Computed values

compound; space group; system; expt.; method; calculated energy gap [eV]
NiCuAl2; No. 160; (11-20) surface plane, d_slab = 8.2 Å; -; HSE; 0.00
Gd2S3-type Sc2O3; -; (100) surface plane, d_slab = 5.6 Å; bulk Sc2O3 (cubic, Ia-3): band gap 6.0 eV; HISS; 5.97
CaMg6Y2; No. 191; (10-10) surface plane, d_slab = 15.6 Å; -; rVV10; 0.00
FrNaH2; No. 129; (100) surface plane, d_slab = 9.0 Å; -; HISS; 3.70